First-principles data

According to r²SCAN, SrCu2(TeO3)2Cl2 (P21) has a gap slope with pressure of -30.0 meV/GPa, a calculated gap slope with log volume of 1.52 eV, a calculated least direct gap slope with log volume of 1.80 eV, a log moment slope with log volume of 0.09 and a hydrostatic bulk modulus of 50.6 GPa.